Calculated properties

Q: What does PBEsol on HSE06 geometries give for the N_i defect in monoclinic hafnium dioxide (charge 0, spin 1/2, about C1 symmetry, nucleus: O with 1 N at 1.39 Å and 3 Hf at 2.17 to 2.30 Å, 1.39 Å from the atom with the most spin)?
A: The ¹⁷O A_iso is -9.31 MHz, the ¹⁷O dipolar hyperfine coupling T (A∥ = a_iso + 2T) is -35.4 MHz, the ¹⁷O quadrupole coupling constant is -8.94 MHz and the Voronoi spin population of the atom is 0.197 electrons.

Task: estimate the a collision-limit estimate on PBE0-D3(BJ) result for the gas-phase reaction Fe(CO)4(PF3) → Fe(CO)4 + PF3 (remark: not checked against measurements; a ground state's spin is unsure).
Answer: upper-limit estimate of log10(k_∞ / s⁻¹) at T = 200 °C 3.0, upper-limit estimate of log10(k_∞ / s⁻¹) at T = 300 °C 5.9 and upper-limit estimate of log10(k_∞ / s⁻¹) at T = 400 °C 8.0

Q: What does DFT (r2SCAN) give for the N_i defect in β-trisilicon tetranitride (charge -1, C1 symmetry, local vibrational mode: the highest of 2 found about its light atoms, in a phonon gap) (remark: its lab check passed, but had no case like this; the structure may be metastable in r2SCAN; the defect has a further local mode, which wasn't calculated)?
A: The vibrational frequency in the harmonic approximation is 813 cm^-1, the ν̃_harm (¹⁴N → ¹⁵N at the defect's N) is 805 cm^-1 and the ω_harm (¹⁴N → ¹⁵N at an N 1.54 Å from the defect N) is 806 cm^-1.

Task: estimate the DFT (r2SCAN) result for wurtzite Al0.75Sc0.25N with Lu on 2.08% of the cation sites (stress-free, one quasi-random Al35Sc12LuN48 cell).
Answer: √(C_33^D/ρ) 9.05 km s⁻¹

Task: estimate the RPBE//rev-vdW-DF2 result for the reaction Mo((CH3)3CNH)((CH3)3CN)(NH3)* → Mo((CH3)3CN)(NH3)* + (CH3)3CNH* on Mo/N-terminated β-Mo2N(001) (remark: this method puts whole depositions too far uphill; the program warned about an electronic state).
Answer: ΔE of reaction with adsorbates at infinite separation 0.87 eV

Task: estimate the ωB97M-V//PBE0-D3(BJ) result for the gas-phase reaction [Ge(NH2)2]2 → 2 Ge(NH2)2 (remark: not checked against measurements).
Answer: dissociation enthalpy (T = 298 K) 73.8 kJ/mol, Gibbs energy change on reaction at 298 K and 1 bar 19 kJ/mol, Gibbs energy change on reaction at 500 K and 1 bar -20 kJ/mol and Gibbs energy change on reaction at 700 K and 1 bar -58 kJ/mol

Q: What does harmonic transition-state theory on rev-vdW-DF2 give for the surface reaction ZnBr2_ads → ZnBr_ads + Br_ads on single-crystal Mo(110) (remark: this method missed its lab check on barriers; no saddle, as the path falls straight to the products; a reactant or product has no intact minimum)?
A: The log10 of the backward rate constant in site⁻¹ s⁻¹ at 300 °C and unit coverages is 6.8.

Task: estimate the DFT-PBEsol result for In-doped layered hexagonal AlN (8.33% of cation sites, layers held flat) (ε_xx = ε_yy = +3% referred to the wurtzite phase's (0001) plane, one SQS realization, Al44In4N48) (remark: not checked against measurements).
Answer: unit-cell edge length a 3.241 Å and cell length c 4.367 Å

Task: estimate the DFT-PBEsol result for P42/nmc-phase Hf0.5Zr0.5O2 whose cation sites are 6.25% Ga and whose O sites are 1.56% vacant, the vacancies compensating the dopant (in-plane lattice fixed to the polar phase's (111) plane at +1% biaxial strain, most stable orientation of this phase, one Hf15Zr15Ga2O63 special quasirandom structure) (remark: not checked against measurements; the tetragonal cell is distorted, and is tetragonal only on average).
Answer: min(a_pc, b_pc, c_pc) 5.060 Å, intermediate edge length of the pseudocubic cell 5.073 Å and long-axis lattice parameter of the pseudocubic cell 5.184 Å

Q: What does binary-encounter-Bethe (BEB) theory on Hartree-Fock orbitals with an ωB97M-V threshold give for gaseous RuCpMe (name: (cyclopentadienyl)(methyl)ruthenium) (remark: not checked against measurements; Hartree-Fock's electronic state may differ from DFT's)?
A: The total electron-impact ionization cross section at the peak is 20.0 Å² and the E(σ_max) for electron-impact ionization is 73 eV.

Task: estimate the PBEsol ΔSCF on r²SCAN+rVV10 geometries result for a C atom (bonded to 3 H and C; one of 2 alike) of gaseous tris(dimethylamido)(isopropyl)tin (Sn(iPr)(NMe2)3) (in the isolated-molecule limit).
Answer: C 1s CEBE (vs. vacuum, calibrated to one measured line) 290.44 eV and C 1s binding energy shift relative to C bonded to 4 H in gas-phase CH4 -0.40 eV

Task: estimate the RPBE//rev-vdW-DF2 result for the dissociation of SiH2N(C(CH3)(NCH(CH3)2))(CH(CH3)2)* into iPr-amd* and SiH2* on Ni-terminated δ-Ni2Si(100) (b < a < c setting) (iPr-amd: N,N'-diisopropylacetamidinate).
Answer: activation barrier relative to the adsorbed reactant 0.51 eV